{"formula": "Pd2Ni3", "sg": "C2/m", "case": "(001) surface, 5.5 Å film", "xc": "PBE", "computed band gap [eV]": 0.00}
{"formula": "monoclinic NiPt2Co4", "sg": "C2/m", "xc": "MACE-MPA-0 (machine-learned potential)", "volume [Å³ per atom]": 12.6}
{"formula": "L12 Pt3Ti", "sg": "Pm-3m", "case": "(111) surface plane, 13.5-Å-thick slab", "xc": "PET-OMAD-S (machine-learned potential)", "surface energy [J/m²]": 1.79}
{"formula": "tetragonal AlW2Si3", "sg": "P4mm", "case": "Ge incorporated on the Si sublattice (next to 4 Al, 1 Si and 5 W), 1 in every 12 substituted", "xc": "PBE", "substitution energy [eV]": 0.53}
{"formula": "trigonal Al2InSb3", "sg": "P3m1", "xc": "CHGNet 0.3.0 (machine-learned potential)", "volume [Å³ per atom]": 31.9}
{"formula": "rhombohedral InSc2Y2N5", "sg": "R-3m", "case": "neutral vacant Sc site, supercell size: 30 atoms", "xc": "r2SCAN", "mean outward shift of the defect site's first shell of neighbours [Å]": 0.177, "largest shift of a host atom [Å]": 0.187}
{"formula": "CoCuSi4", "sg": "R-3m", "case": "(11-20) surface, 7.7 Å film", "xc": "PBE", "work function [eV]": 4.57}
{"formula": "tetragonal Sn3TiSi4S16", "sg": "I-4m2", "xc": "LDA", "formation energy [eV per atom]": -0.60}
{"formula": "orthorhombic lanthanum ditelluride (LaTe2)", "sg": "Pma2", "case": "(100) surface plane, 11.3-Å-thick slab", "xc": "PBEsol", "work function [eV]": 4.91}
{"formula": "hexagonal AgCo", "sg": "P-6m2", "case": "(11-20) surface plane, 8.0-Å-thick slab", "xc": "WC", "net magnetic moment [μB per atom]": 0.84}
{"formula": "rhombohedral SnAl2CaO6", "sg": "R-3", "xc": "PBEsol", "elastic constant C33 [GPa]": 170.5, "elastic constant C44 [GPa]": 37.36, "highest zone-centre vibration of the computed cell [cm⁻¹]": 633.7, "Poisson's ratio (Hill average)": 0.263, "longitudinal speed of sound in a polycrystal [km/s]": 7.154, "transverse speed of sound in a polycrystal [km/s]": 4.057}
{"formula": "orthorhombic Al2YN3", "sg": "Cmc21", "case": "(110) surface plane, 15.0-Å-thick slab", "xc": "PBEsol", "mean distance to the nearest neighbour [Å]": 1.928, "distance between the film's outermost nuclei [Å]": 13.51, "shortest distance between two atoms [Å]": 1.814}